First-principles data

CaB4O7 (Pmn21) by hybrid DFT (HSE06) -> V/N 8.1 Å3/atom